First-principles data

At the r2SCAN+rVV10 level, Ag4IBr3 (I-42m) shows an electron density-of-states effective mass of 0.23 m_e, an effective DOS Nc (T = 300 K) of 2.7e+18 per cm³, an energy separation between the two lowest conduction bands of 2.73 eV, a hole effective mass of 1.1 m_e, a mh* (DOS) of 2.5 m_e and a hole effective density of states (Nv) at room temperature of 9.7e+19 per cm³.
According to r2SCAN meta-GGA, bismuth oxide fluoride (Pbcm) has a hole effective mass along a of 1.6 m_e, a hole effective mass along the b axis of 5.6 m_e and a mh* (∥ c) of 5.8 m_e.
At the r2SCAN+rVV10 level, Rb2HgSeBr6 (I4/mmm) shows an electron density-of-states effective mass of 1.3 m_e, an effective DOS Nc (T = 300 K) of 3.6e+19 per cm³, an energy separation between the two lowest conduction bands of 0.83 eV, a hole effective mass of 0.76 m_e, a mh* (DOS) of 3.4 m_e and a hole effective density of states (Nv) at room temperature of 1.6e+20 per cm³.
According to r2SCAN meta-GGA, Sr2Ir4Ge3As (P-4m2) has a per-atom electron population of the occupied As(4s) states of 1.6, a mean energy of the filled arsenic 4s states measured from the Fermi level of -12.02 eV, a per-atom electron population of the occupied As(4p) states of 3.5 and a mean energy of the filled arsenic 4p states measured from the Fermi level of -4.50 eV.
At the r2SCAN+rVV10 level, MnPdTe2 (R3m) shows an optical reflectivity R at 450 nm of 24 %, an optical reflectivity R at 550 nm of 34 %, an optical reflectivity R at 633 nm of 39 % and an optical reflectivity R at 650 nm of 39 %.
At the r2SCAN+U level, LaCoSeO6 (P312) shows an average electron effective mass of 1.80 m_e.
At the r2SCAN meta-GGA level, Ti2Ta4W intermetallic (P-1) shows an electric field gradient Vzz at Ti of -2.06 ×10²¹ V/m², a (Vxx − Vyy)/Vzz at the Ti site of 0.78, an absolute value of eQV_zz/h at the titanium nucleus of 12.3 MHz, a highest Ti NQR frequency of 2.46 MHz, an electric field gradient Vzz at W of 9.27 ×10²¹ V/m² and a (Vxx − Vyy)/Vzz at the W site of 0.19.
At the r2SCAN meta-GGA level, the 193Ir Mössbauer spectrum of lanthanum iridium phosphide (La2Ir5P3) (Ibam) shows a site-averaged isomer shift δIS (rel. to Ir metal) of 0.08 mm/s.